A neutral iron-on-phosphorus antisite defect (FeP) in Fe2ScCP (Cmcm) (30-atom host supercell, chemical potentials taken from the elemental phases) was studied in PET-OMat-S (machine-learned potential), where its formation energy equals 3.24 eV. A neutral Y vacancy (3-fold site) in Y3N2 (R-3m) (35-atom cell, N-rich) was studied in PET-OMat-S (machine-learned potential), where its formation energy equals -0.06 eV. A neutral magnesium vacancy (Vac_Mg) in CoRuVMg (F-43m) (32-atom host supercell, chemical potentials taken from the elemental phases) was studied in r²SCAN, where its formation energy equals 2.29 eV. Within r²SCAN, a neutral mercury vacancy (VHg) in HgNaSe (C2/m) (24-atom host supercell, chemical potentials taken from the elemental phases) (remark: doubtful: the cell, or its vacuum, may be too small for this result) is found to have a formation energy of 1.11 eV.